According to HSE12+SOC, orthorhombic Ge3Si2C3 [Fmm2] has a computed minimum direct energy gap of 1.277 eV.

At the DFT (PBEsol) level, tetragonal K4TeSe [P4/mmm] shows a CBM effective mass of 0.31 m₀.

According to DFT (PBEsol), monoclinic Zn3SeS2 [Cc] has an ω_max(Γ) of the simulation cell of 326.9 cm^-1.

At the DFT-LDA level, rhombohedral sodium silver fluoride (NaAgF6) [R-3m] (at 1.5 GPa) shows a volume of 11.3 Å³ per atom.

According to WC, trigonal cesium sodium zirconium fluoride (CsNaZrF6) [P312] (remark: doubtful: it includes the strain energy of another functional's geometry) has a formation energy per atom of -3.41 eV/atom.

According to PET-OMat-S (machine-learned potential), hexagonal Mo2BGe [P6_3/mmc] has a volume of 13.7 Å³ per atom.

At the MACE-MPA-0 (machine-learned potential) level, CsCl-type AgLa (remark: without LO-TO splitting) shows an ω_max(Γ) of 92 cm^-1.

According to mBEEF, tetragonal Ta-V-W-Ru compound TaVWRu [P4mm] has a computed E_gap of 0.00 eV.

According to DFT (PBEsol), tetragonal PbAgSeF [P4/nmm] (ε_biax = -1% in the (001) plane) has a volume of 19.4 Å³ per atom.

At the rigid-ion Morse (force field) level, rhombohedral zinc oxide [R3m] shows a lowest zone-center optical phonon frequency (negative if imaginary) of 62.78 cm^-1.

At the TPSSh level, orthorhombic yttrium copper selenide (YCuSe2) [Pnma] shows a computed minimum direct energy gap of 2.062 eV.

At the DFT (r2SCAN) level, tetragonal SnCd2SiSb4 [I-42m] shows a theoretical density of 5.464 g/cm³, a mean nearest-neighbour (NN) spacing of 2.693 Å, a lattice parameter along the a axis of 6.338 Å, a c-axis length of 12.99 Å and a ⟨d⟩ from the Sb site to its 4 NNs of 2.771 Å.